DFT results

At the LAK + Boltzmann transport with a constant mean free path level, antiperovskite InNNi3 (geometry optimized at the r²SCAN level) (remark: the same calculation in r2SCAN missed its lab check) shows a 1/(e·abs(mean RH)) at 295 K of 0.922 ×10²² cm⁻³ and a Hall mobility per nm of mean free path at 295 K of 3.25 cm²/(V s). According to PBEsol on r²SCAN geometries, N3Nb4 in I4/mmm, #139 has a ΔHf of -1.17 eV per atom. At the BEEF-vdW on rev-vdW-DF2 geometries level, an ordered monolayer of the alcohol C18H38O (R-OH → RO* + H*, R = octadecyl, H* on a surface anion) on bare monoclinic WO3(001) (1.84 molecules per nm², 1 per cell) (remark: this kind of calculation missed its lab check; such changes were mostly too negative; protons moved, so the layer isn't quite the equation's product) shows a WF shift vs. uncoated substrate (flat-band vacuum-level step) of -1.17 eV. According to PBEsol on HSE06 geometries, C on O's site in alpha-quartz SiO2 in P3221 (charge +1, spin 1/2, about C1 symmetry, nucleus: Si with 3 O at 1.58 to 1.86 Å and 1 C at 1.84 Å, part of the defect, 1.84 Å from the atom with the most spin) (remark: this charge is never the stable one) has an atomic spin population (Voronoi partitioning) of 0.024 electrons. At the ωB97M-V//ωB97X-D3(BJ) level, gaseous ZnEt(NHMe) (name: ethyl(methylamido)zinc) (remark: the ion is at best metastable) shows a Zn 4s contribution to the orbital occupied by the extra electron at the optimized anion geometry of 36 %, a C 2p contribution to the orbital occupied by the extra electron at the optimized anion geometry of 9 %, a C 2s contribution to the orbital occupied by the extra electron at the optimized anion geometry of 4 %, a share of the attached electron's orbital in the relaxed anion not accounted for by the isolated atoms' occupied shells of 43 % and an RMS orbital radius of the additional electron in the relaxed negative ion of 2.6 Å. At the rev-vdW-DF2 level, HCO_ads → CH_ads + O_ads on silicon-terminated TiSi2(111) with the C54 structure (remark: not checked against measurements) shows a ΔE_rxn (species adsorbed separately) of -1.31 eV. At the ωB97M(2) with measured sublimation enthalpies and rev-vdW-DF2's formation energy of the solid level, the net ALD reaction WO2Cl2(g) + 12 SiHCl3(g) → WSi2(s) + 5 H2(g) + 2 SiCl3OH(g) + 8 SiCl4(g) (remark: the same calculation in ωB97M-V missed its lab check) shows a ΔH(298 K) of reaction of -3.69 eV. At the r²SCAN+rVV10 level, polar orthorhombic (Pca21) Hf0.5Zr0.5O2 with Dy on 12.5% of the cation sites and compensating vacancies on 3.12% of the O sites (stress-free, one quasi-random Hf14Zr14Dy4O62 cell, lowest unconstrained path found for polarization reversal in 32 formula units) (remark: not checked against measurements) shows an activation barrier for ferroelectric switching of 65.6 meV per formula unit. According to r²SCAN+rVV10, Ti adatom on free-standing single-layer hexagonal BN with a four-atom vacancy (one N plus its three nearest neighbours) and 6 O-substituted rim atoms (where the adatom comes to rest) (remark: this method missed its lab check) has a magnitude of z relative to the sheet midplane of 0.29 Å. According to rev-vdW-DF2, Zn(C2H5)(acac) adsorbed on Co(0001) (acac: acetylacetonate) (remark: a bond is so stretched that an adsorbate may be little more than its pieces; some starts fell apart, so it may be short-lived) has a smallest bond length between Zn of the adsorbate and Co of the surface of 2.51 Å, a smallest bond length between C of the adsorbate and Co of the surface of 1.99 Å, a smallest bond length between O of the adsorbate and Co of the surface of 1.98 Å, a smallest bond length between H of the adsorbate and Co of the surface of 1.80 Å, a Zn-C bond length of the adsorbed species of 1.98 Å and a d_max(C-C) within the adsorbate of 1.53 Å. At the RPBE//rev-vdW-DF2 level, Ta(NH3)F2* → Ta(NH2)F2* + H* on the N-terminated ε-TaN(10-11) surface (remark: this method puts whole depositions too far uphill) shows a ΔE_rxn (species adsorbed separately) of -1.24 eV. At the rev-vdW-DF2 level, an ordered monolayer of the alkyne C10H18 (R-C≡CH → RCC* + ½ H2, R = octyl) on bare Mo(110) (4.77 molecules per nm², 1 per cell) (remark: this kind of calculation missed its lab check; such changes were mostly too negative) shows a work function difference (coated minus uncoated) of -0.91 eV.